{"formula": "alpha-Al2O3", "case": "C_O–C_O complex, charge 0, spin 1, about C1 symmetry, nucleus: Al with 5 O at 1.86 to 2.02 Å and 1 C at 2.05 Å, 2.95 Å from the atom with the most spin", "xc": "HSE06", "remark": "the isotropic part lacks core polarization", "aluminum-27 A-tensor principal value closest to zero [MHz]": 87.0, "aluminum-27 A-tensor principal value ranked second by magnitude [MHz]": 87.5, "largest-magnitude principal value of the ²⁷Al hyperfine tensor [MHz]": 106}
{"formula": "wurtzite AlN", "sg": "P63mc", "case": "Tc on Al's site, charge -1, spin 5/2, about C3v symmetry, nucleus: Al with 4 N at 1.89 Å, 5.05 Å from the atom with the most spin", "xc": "HSE06", "remark": "the isotropic part lacks core polarization", "aluminum-27 A-tensor principal value closest to zero [MHz]": 2.80, "aluminum-27 A-tensor principal value ranked second by magnitude [MHz]": 2.80, "largest-magnitude principal value of the ²⁷Al hyperfine tensor [MHz]": 3.82}